| Compound | Space group | Method | Polycrystalline shear modulus in the Voigt-Reuss-Hill approximation [GPa] | Modulus of elasticity (Hill average) [GPa] | Elastic constant C11 [GPa] | Elastic constant C12 [GPa] | Elastic constant C13 [GPa] | Elastic constant C33 [GPa] |
|---|---|---|---|---|---|---|---|---|
| Sc2Ti2WAl3 | #119 | PET-OMat-S (machine-learned potential) | 42.90 | 113.4 | 199.2 | 27.57 | 93.34 | 126.7 |